Q: What does r²SCAN give for the Ta_Al-O_i pair in Al (aluminum) [No. 225] (supercell of 108 sites, pair distance 3.49 Å, 2 shared host neighbours, O with 4 neighbouring Al)?
A: The shortest oxygen-aluminum distance is 1.83 Å.